r²SCAN run on Cu2InAlSeS3 (space group P1) (remark: signs depend on the cell's orientation) finished: r23 (electronic contribution) = 1.69 pm/V, r42 (electronic contribution) = 1.71 pm/V, r41 (electronic contribution) = -0.11 pm/V, r52 (electronic contribution) = -0.09 pm/V, r63 (electronic contribution) = -0.10 pm/V, r22 (electronic contribution) = 1.03 pm/V